Calculated properties

- aluminum nitride (P6<sub>3</sub>mc), WZ, (11-22)[11-2-3] shear loading, other σ<sub>ij</sub> = 0: r2SCAN meta-GGA bond distance r_Al–N (bond with the largest elongation, shear strain 0%) 1.887 Å, bond distance r_Al–N (bond with the largest elongation, shear strain 1.4%) 1.890 Å, bond distance r_Al–N (bond with the largest elongation, shear strain 3.5%) 1.895 Å, bond distance r_Al–N (bond with the largest elongation, shear strain 7%) 1.902 Å, bond distance r_Al–N (bond with the largest elongation, shear strain 10.5%) 1.907 Å, bond distance r_Al–N (bond with the largest elongation, shear strain 12.2%) 1.909 Å